Computed values

Au5 Cu9 (100) surface (No. 12) by DFT-r2SCAN => WF 4.71 eV
NiAuBi2 (P-3m1), (10-10) surface, no spin by DFT-r2SCAN => WF 4.21 eV
La1 Ni2 P2 (101) surface (No. 139), spin-unpolarized by DFT-PBEsol => WF 4.63 eV
O2 Sc2 Sr1 (103) surface (No. 139) by r²SCAN+rVV10 => WF 2.95 eV
Al1 Mn6 Si1 (010) surface (No. 12) by DFT-r2SCAN => WF 4.28 eV
Cu1 Si2 Ti2 (101̄) surface (No. 12) by DFT-r2SCAN => WF 3.89 eV
Co3 Fe1 Nb2 (213̄0) surface (No. 194) by DFT-r2SCAN => WF 4.21 eV
Mg1 N1 Sc2 (101̄0) surface (No. 194) by DFT-r2SCAN => WF 3.39 eV
Ni1 Pr1 Sn2 (110) surface (No. 63), spin-unpolarized by DFT-r2SCAN => WF 3.42 eV
Ge1 O6 V2 (110) surface (No. 136) by DFT-r2SCAN => WF 5.46 eV
Sb1 Sc6 Se5 (101̄) surface (No. 12) by DFT-r2SCAN => WF 3.26 eV
Co1 Pd1 V6 (312) surface (No. 200) by DFT-r2SCAN => WF 3.95 eV
La2MgAl7 (P-4m2), (110) surface by r²SCAN+rVV10 => WF 3.91 eV
N2 Tm3 (101̄1) surface (No. 164) by r²SCAN+D4 => WF 2.94 eV
B2 Ni3 Zn1 (001) surface (No. 12), spin-unpolarized by DFT-r2SCAN => WF 3.74 eV
Pt1 Sn1 Zr6 (201) surface (No. 200) by DFT-r2SCAN => WF 3.71 eV